* theta-alumina, complex of an interstitial hydrogen atom and a magnesium substitutional on aluminum, charge 0, C1 symmetry, local vibrational mode: the highest of 2, mainly a stretch of O-H: r2SCAN (remark: rough, as the stretch pulls hard on its neighbours) harmonic frequency shift on replacing the defect's hydrogen with deuterium -896.7 cm⁻¹, harmonic H/D frequency ratio with the defect's H replaced by D 1.374, harmonic isotopic shift on replacing ¹⁶O with ¹⁸O at a site 0.99 Å from the defect's H -10.6 cm⁻¹
* gallium nitride, complex of a vacant nitrogen site and a manganese substitutional on gallium, charge +1, spin 2, about Cs symmetry, nucleus: Ga with 4 N at 1.93 to 1.98 Å, 3.12 Å from the atom with the most spin, mean of 2 alike: DD-PBE0 on HSE06 geometries (remark: the isotropic part lacks core polarization) Fermi contact term for ⁶⁹Ga 9.03 MHz, b(⁶⁹Ga) (axial hf term, A∥ = a + 2b) 0.63 MHz
* HfO2/nitrided SiO2/Si(001), Si atom (bonded to 1 F at 1.60 Å, 1 O at 1.64 Å and 2 Si at 2.35 Å; bonded to the added F; 0.5 Å into the Si from the Si/SiO2 interface at the channel's lower face) at a Si dangling bond (backed by two Si and one O) with added F (charge 0; 0.2 Å into the amorphous SiO2 from the Si/SiO2 interface at the channel's lower face) in a stack: PBEsol ΔSCF on HSE06 geometries (remark: atoms' shifts narrowly missed their lab check; one small model of the interface; the frozen core made Si's shifts 12% too large in test molecules) E_B(Si 2p, with defect) − E_B(Si 2p, same atom without defect) 0.77 eV, initial-state component of the Si 2p CLS vs. the same atom in the defect-free cell 0.63 eV, final-state relaxation contribution to the Si 2p BE shift vs. the same atom with no defect 0.14 eV
* aluminum (#225), iridium atoms randomly occupying aluminum lattice sites, 12.0 per 100 lattice sites: PBEsol calculated density 5.09 g cm⁻³, volume dilatation referred to a perfect lattice of as many sites (uncertain by no less than 0.5 percentage points) -5.7 %
* amorphous In-Ga-O with In:Ga = 1:5, Ga atom (bonded to 4 O; 3.05 Å from the defect) at interstitial H (charge -1; as a hydroxyl; nearest metals Ga at 2.4 Å, Ga at 2.5 Å, In at 2.6 Å, Ga at 3.0 Å and Ga at 3.1 Å): LAK on r2SCAN geometries (remark: such values missed their lab check; a learned potential made the glass; metals trap two of the electrons, and in HSE06 such forms are almost never as stable as charge +1) nuclear quadrupole coupling constant C_Q of ⁷¹Ga -17.5 MHz
* β-gallium oxide (#12), complex of a vacant oxygen site and a titanium substitutional on gallium, on the Ga site with 6 O neighbours at a mean 2.00 Å and the O site with 3 Ga neighbours at a mean 1.87 Å, net spin 1 μB at charge +2 and 0 μB at charge +1, in a metastable form at charge +2: HISS + one-dimensional multiphonon theory with HSE06 coupling (remark: one charge is never the lowest (negative U); the pair isn't bound at some charges; the host also self-traps holes; the repulsion is overstated; such values missed their lab check badly, and real capture can be far faster) σ_p (direct multiphonon, 300 K, q = +1) 5.2e-22 cm²
* dissociation of adsorbed Nb(CH3)3Cl2 into adsorbed Nb(CH2)(CH3)2Cl2 and H on the Cl-covered, Si-terminated NbSi2(10-12) surface (7.8 Cl nm⁻²), 1.53 nm² cell: r2SCAN+rVV10//rev-vdW-DF2 (remark: the same calculation in rev-vdW-DF2 missed its lab check on clean surfaces' barriers; the layer has a lower arrangement that the search missed; the surface itself rearranges; the layer rearranges into a higher form than its reference, and a lower one may exist; it binds differently on the clean surface) ΔE_a,app (covered − clean), with gas-phase reference states 2.50 eV
* HF cleavage of the Si-O bond in Si(CF3)(OH)2-OSiH3, a cluster model of a low-k film or silane monolayer, in aqueous solution, 3 further explicit waters, etchant at 1 mol/L, associative path: ωB97M-V/C-PCM//B3LYP-D4 (remark: this method missed its lab check; in ωB97M-V/SMD it lies below a neighboring minimum, so is no barrier from that side) TS2 free energy referenced to the free reactants (H-transfer step, T = 25 °C) 30.1 kJ/mol, G(TS3, Si-O breaking) − ΣG(isolated reactants) at 25 °C 27.2 kJ/mol
* SiO2/Si(110) interface with a nearby oxygen vacancy, 2.6 Å into the amorphous SiO2 from interface 2, at a site bonded to 2 Si: HISS (remark: one site in one model; one charge is only metastable; the carrier is trapped on other atoms nearby; its rebonding leaves an atom further out short of a bond; the same calculation in HSE06 missed its lab check) thermodynamic transition level ε(+1/0) relative to the Si valence band maximum -0.82 eV
* surface reaction *HF → *F + *H on the Ru(0001) surface already carrying 11.8 fluorine atoms per nm², 1.02 nm² cell: rev-vdW-DF2 (remark: this method missed its lab check on clean surfaces' barriers) reverse barrier referenced to the products adsorbed separately 0.61 eV, E_TS − E(gas-phase reactant) 1.06 eV
* tungsten disilicide (#139), migration of the fluorine interstitial, in the fastest direction, within the (001) plane, under 1 bar of F2, as if the solution stayed dilute and no compound formed: r2SCAN+rVV10 + harmonic transition-state theory on rescaled r2SCAN geometries and vibrations (remark: not checked against measurements) common logarithm of the permeability coefficient in atoms per metre per second at 100 °C -25.8, common logarithm of the permeability coefficient in atoms per metre per second at 400 °C -6.3, common logarithm of the permeability coefficient in atoms per metre per second at 800 °C 2.9
* pristine AlN(11-20), reaction C3H8(g) → CH(CH3)2* + H* (dissociative adsorption; CH(CH3)2 goes to the Al atom and H to the N atom) at two bonded surface atoms (bare Al and bare N), 1.07 nm² cell: transition-state theory on rev-vdW-DF2//r2SCAN+rVV10 (remark: r2SCAN+rVV10 missed its lab check on barriers) log10 of the reaction rate per free site (s⁻¹) from the gas phase at 1 Torr and 1100 °C -1.5, log10 of the reaction rate per free site (s⁻¹) from the gas phase at 1 Torr and 1350 °C -0.9, log10 of the reaction rate per free site (s⁻¹) from the gas phase at 1 Torr and 1600 °C -0.4, log10 of the rate constant (s⁻¹) for reaction from the adsorbed state at 1100 °C 7.2, log10 of the rate constant (s⁻¹) for reaction from the adsorbed state at 1350 °C 8.0
* interstitial Ga in amorphous Ta3N5, charge +3, mean over cells: r2SCAN+rVV10 on r2SCAN geometries (remark: not checked against measurements; a learned potential made the glass; a lower path may be missing) E_m (10 Å, from lowest-energy site) 3.46 eV
* interstitial oxygen near the interface between Si4O5N2 and Si(001), 2.3 Å into the Si from interface 1, bonded to 2 Si at charge 0: HISS (remark: one site in one model; shallow levels aren't counted) stable defect charge state q from VBM to CBM of Si 0.00 e
* bare Ge(100), with buckled dimers (p(2×2)), reaction MeOH → OMe* + H* (dissociative adsorption), 1.28 nm² cell: RPBE//r2SCAN+rVV10 (remark: not checked against measurements) E_ads before reaction (negative = bound) -0.13 eV, reaction energy relative to the separated reactants -0.37 eV, reaction energy for the lowest-energy site found, from separated reactants to product -0.60 eV
* clean (110) surface of GaAs, reaction GeH4(g) → GeH3* + H* (dissociative adsorption; GeH3 goes to the Ga atom and H to the As atom) at two bonded surface atoms (bare Ga and bare As), 1.35 nm² cell: ωB97M-V//r2SCAN+rVV10 (remark: not checked against measurements) E_ads before reaction (negative = bound) -0.39 eV, reaction energy relative to the separated reactants -0.10 eV, reaction energy for the lowest-energy site found, from separated reactants to product -0.80 eV